Computed values

We ran HSE on the N-Al pair (NO–AlZn) in GaInO4Zn (P2/m, No. 10) (ordered cation distribution, stable (not metastable) configuration for each charge state) (remark: not checked against measurements) and found that its lowest eigenvalue of the elastic dipole tensor in charge state 0 (positive for lattice expansion) is -6.5 eV, its P2 (q = 0), elastic dipole tensor eigenvalue with P1 ≤ P2 ≤ P3 (positive for expansion) is -5.8 eV and its largest principal value of the elastic dipole tensor in charge state 0 (positive for lattice expansion) is -3.2 eV.
We ran r²SCAN on the vacancy-B pair (VSi–BSi) in 4H-CSi (in the most stable geometry along its diffusion pathway) (remark: a rival form or path lies close; the pair may not be bound; the supercell may bias an open shell's anisotropy; not checked against measurements) and found that its algebraically smallest eigenvalue of Pij, the elastic dipole tensor, in the -2 charge state with EF at the valence-band edge (positive if the crystal expands) is -9.6 eV, its elastic dipole P_mid (intermediate eigenvalue, positive for outward expansion of the crystal), charge -2, EF = VBM is -4.8 eV and its largest principal value of the elastic dipole tensor in charge state -2 with the Fermi level at the VBM (positive for lattice expansion) is -0.2 eV.